DFT results

Formula & Space group & Theory & Result \\
\hline
Na6Pb3P4S16 & R3m & r2SCAN & P–S nearest-neighbor distance 2.04 Å; Na–S nearest-neighbor distance 2.81 Å; Pb–S nearest-neighbor distance 2.83 Å \\
monoclinic CsNp$_2$F$_8$ & C2/m, No. 12 & r2SCAN+U & Np–F nearest-neighbor distance 2.33 Å; Cs–F nearest-neighbor distance 3.01 Å \\
monoclinic AgAuI$_2$Cl$_2$ & C2/c, No. 15 & r2SCAN+rVV10 & Au–Cl nearest-neighbor distance 2.32 Å; Au–I nearest-neighbor distance 2.67 Å; Ag–Cl nearest-neighbor distance 2.72 Å \\
orthorhombic CaAg$_3$ & Pmmn, No. 59 & r2SCAN & shortest Ag–Ag distance 2.88 Å; Ca–Ag nearest-neighbor distance 3.09 Å \\
orthorhombic YGe$_2$ & Cmmm, No. 65 & r2SCAN & shortest Ge–Ge distance 2.50 Å; Y–Ge nearest-neighbor distance 2.98 Å \\
Ba2ZnTcO6 & Fm-3m & r2SCAN & Tc–O nearest-neighbor distance 1.92 Å; Zn–O nearest-neighbor distance 2.12 Å; Ba–O nearest-neighbor distance 2.86 Å \\
Sr5Cd2Sb5F & Cmcm & r2SCAN+rVV10 & Sr–F nearest-neighbor distance 2.51 Å; shortest Sb–Sb distance 2.82 Å; Cd–Sb nearest-neighbor distance 2.87 Å; Sr–Sb nearest-neighbor distance 3.30 Å \\
rhombohedral MgZr$_3$Co$_8$ & R3m, No. 160 & r2SCAN & shortest Co–Co distance 2.43 Å; Zr–Co nearest-neighbor distance 2.79 Å; Mg–Co nearest-neighbor distance 2.83 Å \\